Computed values

| Compound | Symmetry | System | Functional | Remark | Result |
|---|---|---|---|---|---|
| Mo2Zn3O9(0 0 1) | P21/m, monoclinic | outermost layer O, subsurface O and Mo | r²SCAN | - | surface relaxation Δz of the outer O atoms (relative to the slab center, outward positive) -0.10 Å |
| SnK2Se3(1 1 0) | P-1, triclinic | outermost layer K, subsurface Se, from the bulk band edges | r²SCAN+rVV10 | - | IP 5.0 eV |
| In3Ru(0 0 1) | P42/mnm, tetragonal | outermost layer a half layer of In, subsurface RuIn, from the bulk band edges | HSE | - | IP 4.5 eV |
| C8H12Li2N2O13(1 0 -1) | P21/m, monoclinic | outermost layer LiO2, subsurface H6O2, from the bulk band edges | r²SCAN+rVV10 | - | IP 7.3 eV |
| zinc-blende GaAs | F-43m, cubic | Ru_i | DD-RSH-CAM | - | (+1/+2) thermodynamic transition level above the valence band edge 0.26 eV; (+1/+2) thermodynamic transition level below the conduction band edge 1.27 eV |
| Sn2MnSr3O9(10-10) | P-3m1, trigonal | outermost layer a half layer of O, subsurface SrSnO, 2 O and SrSnO, from the bulk band edges | HSE | - | CBM depth below vacuum 5.2 eV |
| colusite Cu13Ge3MoS16(1 1 1) | - | outermost layer Cu13Ge3, subsurface 16 S | r²SCAN | - | work function 4.7 eV |
| Cu2AgSbS4 | I-42m, tetragonal | Cu_Sb, growth conditions most conducive to defect formation | r²SCAN with HSE06 band edges | further charges may be stable | formation energy at the VBM for charge state -2 2.05 eV; formation energy at the VBM for charge state -3 3.26 eV |
| natrotantite (Ta4Na2O11) | - | (10-14) surface plane, outermost layer 2 O, subsurface Ta2O, from the bulk band edges | HSE | - | CBM depth below vacuum 3.5 eV |
| rutile SnO2 | - | Br_O | DD-RSH-CAM | further charges may be stable | (0/+1) thermodynamic transition level below the conduction band edge 0.03 eV |
| zinc-blende CdTe | - | Cu_i migration, +1 charge state | RPA+ on r²SCAN's orbitals | this method missed its lab check | migration energy barrier for 3D percolation 0.43 eV |
| ZnTe | P63mc, hexagonal | Zn_i | r²SCAN+rVV10 with HSE06 band edges | further charges may be stable | free-to-bound emission linewidth at 300 K (electron capture in charge state +1) 0.21 eV |
| α-quartz SiO2 | P3221 | Mg on Si's site next to a vacancy of O | PBE0 | the host may rearrange around Mg_Si(0) | association energy for Mg_Si[0] + V_O[0] → (Mg_Si-V_O)[0] (energy cost of separating the pair) 5.63 eV |
| C26H22Bi2Br6S4(0 1 0) | P-1, triclinic | outermost layer H, subsurface H, C, H, H, CHS, 2 C (out of C2Br) and C, from the bulk band edges | r²SCAN+rVV10 | - | CBM depth below vacuum 2.9 eV |
| Fe4ScP2 | P42/mnm, tetragonal | - | r²SCAN | - | dNN(Fe–P) 2.32 Å; dNN(Sc–P) 2.76 Å |
| stannite ZnCu2GeSe4 | - | V_Cu, growth conditions most conducive to defect formation | r²SCAN with HSE06 band edges | - | ΔHf (EF = E_VBM + Eg/2) 0.24 eV |